Calculated properties

Crystal & Space group & Case & Functional & Remark & ε⊥ (normal to the (001) plane) [%] \\
\hline
Mn₃N₂ & I4/mmm & (001) in-plane biaxial strain of -1% & DFT (PBEsol) & not the ground state & 0.686 \\
Ta₂B & I4/mcm & (001) in-plane biaxial strain of +3% & r2SCAN meta-GGA & - & -1.897 \\
SrCuSeF & P4/nmm & (001) in-plane biaxial strain of +1.5% & r2SCAN meta-GGA & - & -1.695 \\
Ru₃Co₃Ni & I4mm & (001) in-plane biaxial strain of -4.5% & DFT (PBEsol) & - & 5.025 \\
LaNiCuSi₂ & P4/nmm & (001) in-plane biaxial strain of +0.5% & r2SCAN meta-GGA & - & -0.461 \\
Co₅Ir & P4/mmm & (001) in-plane biaxial strain of -1% & DFT (PBEsol) & - & 1.354 \\
PuSe₂ & P4/nmm & (001) in-plane biaxial strain of +0.5% & DFT (PBEsol) & - & -0.330 \\
Ca₃W₂N₆ & I4/mmm & (001) in-plane biaxial strain of +1% & r2SCAN meta-GGA & - & -0.707 \\
BaMg2LaFe & P4/mmm & +2% biaxial strain in the (001) plane & r2SCAN meta-GGA & - & -0.749 \\
YHf₂Al₄ & I4/mmm & (001) in-plane biaxial strain of -1.6% & r2SCAN meta-GGA & - & 1.279 \\
Ni2Cu2Al3 & I4mm & +2.4% biaxial strain in the (001) plane & r2SCAN meta-GGA & - & -3.069 \\
FeCo2Ge & P4/mmm & -0.8% biaxial strain in the (001) plane & DFT (PBEsol) & - & 1.260 \\
Mg3NbAu4 & P4/mmm & +2% biaxial strain in the (001) plane & r2SCAN meta-GGA & - & -3.056 \\
Nb₈Au & I4/mmm & (001) in-plane biaxial strain of -1% & r2SCAN meta-GGA & - & 1.103 \\
MgCd2Zn2O5 & I-4m2 & -1.6% biaxial strain in the (001) plane & r2SCAN meta-GGA & - & 2.330 \\
Ni₅AlSe₂ & I4/mmm & (001) in-plane biaxial strain of +0.75% & r2SCAN+D3(BJ) & - & -0.792 \\
UAuSb₂ & P4/nmm & (001) in-plane biaxial strain of +2% & DFT (PBEsol) & - & -1.934 \\
RuO2 & P42/mnm & -2% biaxial strain in the (001) plane & r2SCAN meta-GGA & - & 1.443 \\
Mg2CdGeS4 & Cm & +3% biaxial strain in the (001) plane & r2SCAN+rVV10 & - & -1.605 \\
Fe₈Ag & I4/mmm & (001) in-plane biaxial strain of -3.6% & DFT (PBEsol) & - & 5.720 \\
CsPbBr₃ & P4/mbm & (001) in-plane biaxial strain of +2.4% & HSE06 hybrid DFT & - & -1.087 \\
chalcopyrite MgGeP₂ & - & (001) in-plane biaxial strain of +3% & HSE06 hybrid DFT & - & -4.225 \\
CuAl6 & I4/mmm & -0.75% biaxial strain in the (001) plane & r2SCAN meta-GGA & - & 0.906 \\
PrMo₂Si₂C & P4/mmm & (001) in-plane biaxial strain of -0.75% & r2SCAN meta-GGA & - & 0.444 \\
BeZnTe₂ & P4̄m2 & (001) in-plane biaxial strain of -0.75% & DFT (PBEsol) & - & 0.724 \\
Mn₈Co₁₀NiPd & I4/mmm & (001) in-plane biaxial strain of -1.2% & DFT (PBEsol) & - & 1.522 \\
ordered Mg₀.₆Hg₀.₄Se & I4̄m2 & (001) in-plane biaxial strain of +0.75% & HSE06 hybrid DFT & - & -1.086 \\
BaSrMnZn₂As₂O₂ & I4mm & (001) in-plane biaxial strain of +0.5% & r2SCAN meta-GGA & - & -0.440 \\
LaRhPdSbAs & P4/nmm & (001) in-plane biaxial strain of -4.5% & r2SCAN meta-GGA & - & 5.483 \\
Ru₂Ir₉Co & P4/mmm & (001) in-plane biaxial strain of +2.4% & DFT (PBEsol) & - & -1.874 \\
Nb₄VRh₅ & P4/mmm & (001) in-plane biaxial strain of -1.5% & r2SCAN meta-GGA & - & 1.354 \\
TiFe₃Al₂ & P4/mmm & (001) in-plane biaxial strain of -3.6% & DFT (PBEsol) & - & 3.502 \\